Simulation summary

Calculations on an O atom (bonded to 2 In, 1 Ga and 1 Zn at 1.85 to 2.43 Å) in amorphous-phase InGaZnO4 (defect-free quenched configuration #6) with r2SCAN meta-GGA (remark: such values missed their lab check; a learned potential made the glass) yield a ¹⁷O quadrupole coupling constant (C_Q) of 2.77 MHz and an EFG tensor asymmetry of 0.29.